Simulation summary

hybrid DFT (HSE06) run on LaAlSe₃ (C2/m) finished: calculated least direct gap = 2.14 eV, calculated band gap with spin-orbit coupling = 1.91 eV